First-principles data

| formula | space group | system | method | remark | result |
|---|---|---|---|---|---|
| initially bare Si(100), with buckled dimers (p(2×2)), after adsorbing 5.1 HBr per nm² | - | removal of one surface atom as SiBr2(g), 1.18 nm² cell | rev-vdW-DF2//r2SCAN+rVV10 | not checked against measurements; a rebuilt layer, which a real surface needn't reach; an upper bound | removal energy (at the easiest site found, with any ligands taken from the surface) 1.72 eV |
| C vacancy near the interface of SiO$_{2}$ on the (1$\bar{1}$00) face of 4H-SiC | - | 4H-SiC side of interface 1, 0.2 Å deep, O_1Si_3 site | TASK | one site in one model; the defect moves or rebonds away from this site; its rebonding leaves an atom further out short of a bond; the same calculation in HSE06 missed its lab check | transition level above valence band of 4H-SiC (+1/0) 1.12 eV |
| V2AlC | P63/mmc | Ag on V's site | PBEsol on r2SCAN geometries | not checked against measurements | solution energy (against bulk Ag and bulk V) 3.55 eV |
| InAl3As4 | P-43m | I on As's site, an ordered alloy, with the pure elements as reservoirs | rev-vdW-DF2 with HSE06 band edges | not converged with the cell's size; not checked against measurements | formation energy with Fermi level in mid gap 1.83 eV; most stable charge with Fermi level in mid gap 2 e |
| TiTaN$_{2}$ | I4$_{1}$/amd | $\mathrm{O_{i}}$, lowest-energy configuration, first shell of O: 2 Ti + 2 Ta + 4 N, with respect to isolated O$_{2}$ | DFT (r2SCAN) | not checked against measurements; the real crystal is probably full of vacancies, unlike this ideal one | solution energy (without zero-point energy) 0.73 eV; solution energy (with zero-point energy) 0.80 eV |
| fragmentation of surface-bound CoH(PF$_{3}$)$_{4}$ into surface-bound CoH(PF$_{3}$)$_{3}$ and PF$_{3}$ on CoSi(100) with Co/Si termination and a pre-existing Si adlayer of 14.1 atoms nm⁻² | - | supercell area of 1.56 nm² | RPBE//rev-vdW-DF2 | the clean surface's value is doubtful | energy of the transition state less that on the clean surface, both relative to the gas 0.57 eV |
| RhAl (rhodium aluminide) | Pm$\bar{3}$m | $\mathrm{K_{Rh}}$ | DFT (r2SCAN) | not checked against measurements; may not be converged with the cell's size | solution energy (against bulk K and bulk Rh) 7.32 eV |
| CuAu-I ordered InGaAs2 | P-4m2 | Ta on Ga's site, In and Ga in alternate (001) planes (the real alloy is mostly random), charge +2, atom: In with 4 As at 2.61 to 2.70 Å, 4.2 Å from the defect | DFT (r2SCAN) | - | Bader charge of In (ground state) 0.71 e; change in the Bader charge of In (from the perfect crystal) 0.00 e |